First-principles data

[DFT-PBEsol] SrMnNiGe₂ in I4̄m2, tetragonal (remark: without LO-TO splitting): highest zone-center phonon frequency = 281 cm⁻¹
[SevenNet-l3i5 (machine-learned potential)] VMnFeCo in F-43m (remark: without LO-TO splitting): highest zone-center phonon frequency = 187 cm⁻¹
[PET-OMat-S+D3(BJ) (machine-learned potential)] ordered Mg₀.₂Cd₀.₂Zn₀.₆Te in R3m, rhombohedral (remark: without LO-TO splitting): highest zone-center phonon frequency = 285 cm⁻¹
[DFT-PBEsol] CaCo₂Si₂N in I4/mmm, tetragonal (remark: without LO-TO splitting): highest zone-center phonon frequency = 963 cm⁻¹
[DFT-PBEsol] SnSi₃CGe₃ in Amm2, orthorhombic (remark: without LO-TO splitting): highest zone-center phonon frequency = 640 cm⁻¹
[MACE-MPA-0 (machine-learned potential)] YScSb₂ in P3̄m1, trigonal (remark: without LO-TO splitting): highest zone-center phonon frequency = 216 cm⁻¹
[rVV10] CuAsF₅ in C2/c, monoclinic (remark: not the ground state; without LO-TO splitting): highest zone-center phonon frequency = 605 cm⁻¹
[PET-OMat-S (machine-learned potential)] Mn₃Rh₂Pt in P3̄m1, trigonal (remark: without LO-TO splitting): highest zone-center phonon frequency = 238 cm⁻¹
[PET-MAD-S 1.6 (machine-learned potential)] BaMgAu2Al2 in P-3m1 (remark: without LO-TO splitting): highest zone-center phonon frequency = 302 cm⁻¹
[DFT-PBEsol] MgCuP in P63mc (remark: without LO-TO splitting): highest zone-center phonon frequency = 322 cm⁻¹
[MACE-MPA-0 (machine-learned potential)] MgCoB in P4/nmm, tetragonal (remark: without LO-TO splitting): highest zone-center phonon frequency = 455 cm⁻¹
[PET-OMat-S (machine-learned potential)] VNi2Zn in P4/mmm (remark: without LO-TO splitting): highest zone-center phonon frequency = 289 cm⁻¹
[PET-OMat-S (machine-learned potential)] WPtAu in P4/nmm, tetragonal (remark: without LO-TO splitting): highest zone-center phonon frequency = 205 cm⁻¹
[PET-OMat-S (machine-learned potential)] KGeVCl₆ in P312, trigonal (remark: without LO-TO splitting): highest zone-center phonon frequency = 293 cm⁻¹
[DFT-PBEsol] Zr₃O₂ in R3̄c, rhombohedral (remark: without LO-TO splitting): highest zone-center phonon frequency = 478 cm⁻¹
[MACE-MPA-0 (machine-learned potential)] FeCo2Ni4 in R3m (remark: without LO-TO splitting): highest zone-center phonon frequency = 269 cm⁻¹